First-principles data

- CaCdPH [P63mc]: MACE-MPA-0 (machine-learned potential) shear modulus (Hill average) 31.53 GPa, Young's modulus (Hill average) 78.45 GPa, elastic constant C11 97.07 GPa, elastic constant C12 38.82 GPa, elastic constant C13 28.74 GPa, elastic constant C33 77.93 GPa
- BaMoO4 (barium molybdate(VI)) [#141]: PET-MAD-S 1.6 (machine-learned potential) shear modulus (Hill average) 19.62 GPa, Young's modulus (Hill average) 52.87 GPa, elastic constant C11 103.0 GPa, elastic constant C12 25.70 GPa, elastic constant C13 33.50 GPa, elastic constant C33 135.1 GPa
- FeNbO3 [R-3c]: PET-OMat-S (machine-learned potential) shear modulus (Hill average) 46.61 GPa, Young's modulus (Hill average) 128.8 GPa, elastic constant C11 303.6 GPa, elastic constant C12 165.2 GPa, elastic constant C13 155.1 GPa, elastic constant C33 173.1 GPa
- Mg2TaS3 [#164]: SevenNet-0 (machine-learned potential) shear modulus (Hill average) 31.13 GPa, Young's modulus (Hill average) 85.88 GPa, elastic constant C11 163.6 GPa, elastic constant C12 101.1 GPa, elastic constant C13 96.18 GPa, elastic constant C33 156.4 GPa
- Ca2Al2S5 [P-3m1], on the lattice of Ca2Al2Se5: PET-MAD-S 1.6+D3(BJ) (machine-learned potential) shear modulus (Hill average) 13.56 GPa, Young's modulus (Hill average) 33.02 GPa, elastic constant C11 68.80 GPa, elastic constant C12 15.81 GPa, elastic constant C13 0.67 GPa, elastic constant C33 27.23 GPa
- KHSO3 [#2]: MACE-MPA-0 (machine-learned potential) shear modulus (Hill average) 8.79 GPa, Young's modulus (Hill average) 22.42 GPa, Poisson's ratio (Hill average) 0.276, longitudinal speed of sound in a polycrystal 3.622 km/s, transverse speed of sound in a polycrystal 2.016 km/s, elastic Debye temperature 268.8 K
- MgHg3S2Se2 [#42]: r2SCAN shear modulus (Hill average) 15.01 GPa, Young's modulus (Hill average) 41.20 GPa, Poisson's ratio (Hill average) 0.373, longitudinal speed of sound in a polycrystal 3.362 km/s, transverse speed of sound in a polycrystal 1.514 km/s
- KYO2 [#194], at 10 GPa: r2SCAN shear modulus (Hill average) 66.73 GPa, Young's modulus (Hill average) 171.3 GPa, elastic constant C11 253.2 GPa, elastic constant C12 95.36 GPa, elastic constant C13 74.55 GPa